DFT results

PBEsol on r2SCAN geometries gives tantalum impurity atoms dissolved in TiRu (space group No. 221) (Δμi ≤ 0 and vacancy E_f ≥ 0 as the only bounds on the rich limits, no limits from other compounds) (remark: the same calculation in r2SCAN missed its lab check) an activation energy for Ti-vacancy-mediated diffusion at equilibrium under Ru-rich conditions, referenced to the most stable site of 5.40 eV and an activation energy for Ti-vacancy-mediated diffusion at equilibrium under Ti-rich conditions, referenced to the most stable site of 7.30 eV.